{"compound": "rhodium niobium sulfide RhNb₄S₈", "space_group": "P6₃/mmc", "method": "r2SCAN meta-GGA", "mean atoms-in-molecules (AIM) basin volume for Rh [Å^3]": 14.3, "mean atoms-in-molecules (AIM) basin volume for Nb [Å^3]": 13.0, "mean atoms-in-molecules (AIM) basin volume for S [Å^3]": 20.8}
{"compound": "samarium gold arsenide SmAuAs₂", "space_group": "Pnma", "method": "r2SCAN meta-GGA", "mean atoms-in-molecules (AIM) basin volume for Sm [Å^3]": 18.1, "mean atoms-in-molecules (AIM) basin volume for Au [Å^3]": 20.0, "mean atoms-in-molecules (AIM) basin volume for As [Å^3]": 23.7}
{"compound": "Pd3IrSe8", "space_group": "R-3m", "method": "r2SCAN+rVV10", "mean atoms-in-molecules (AIM) basin volume for Pd [Å^3]": 15.4, "mean atoms-in-molecules (AIM) basin volume for Ir [Å^3]": 17.0, "mean atoms-in-molecules (AIM) basin volume for Se [Å^3]": 24.4}
{"compound": "hafnium titanium nitride HfTiN₂", "space_group": "R-3m", "method": "r2SCAN meta-GGA", "mean atoms-in-molecules (AIM) basin volume for Hf [Å^3]": 10.5, "mean atoms-in-molecules (AIM) basin volume for Ti [Å^3]": 8.3, "mean atoms-in-molecules (AIM) basin volume for N [Å^3]": 11.8}
{"compound": "Y-Rh-Pd compound Y₄RhPd₃", "space_group": "Pmm2", "method": "r2SCAN meta-GGA", "mean atoms-in-molecules (AIM) basin volume for Y [Å^3]": 16.0, "mean atoms-in-molecules (AIM) basin volume for Rh [Å^3]": 28.2, "mean atoms-in-molecules (AIM) basin volume for Pd [Å^3]": 27.8}
{"compound": "cesium potassium gold telluride CsKAu₂Te₂", "space_group": "P-3m1", "method": "r2SCAN+rVV10", "mean atoms-in-molecules (AIM) basin volume for Cs [Å^3]": 37.9, "mean atoms-in-molecules (AIM) basin volume for K [Å^3]": 20.8, "mean atoms-in-molecules (AIM) basin volume for Au [Å^3]": 31.6, "mean atoms-in-molecules (AIM) basin volume for Te [Å^3]": 37.9}
{"compound": "Gd2Ir3Al9", "space_group": "Cmcm", "method": "r2SCAN meta-GGA", "mean atoms-in-molecules (AIM) basin volume for Gd [Å^3]": 17.3, "mean atoms-in-molecules (AIM) basin volume for Ir [Å^3]": 38.0, "mean atoms-in-molecules (AIM) basin volume for Al [Å^3]": 9.4}
{"compound": "Rh5Pt7", "space_group": "C2/m", "method": "r2SCAN meta-GGA", "mean atoms-in-molecules (AIM) basin volume for Rh [Å^3]": 13.5, "mean atoms-in-molecules (AIM) basin volume for Pt [Å^3]": 15.6}